[DFT-PBEsol] Mo6TiS8 (space group R-3): enthalpy of formation = -0.81 eV atom⁻¹
[r2SCAN+rVV10] Sn2VO6B (space group P21): V/N = 12.9 A^3/atom
[DFT (r2SCAN)] WZr (space group Imma): V/N = 19.1 A^3/atom
[DFT (r2SCAN)] Co14Ni (space group P42/mnm): V/N = 10.9 A^3/atom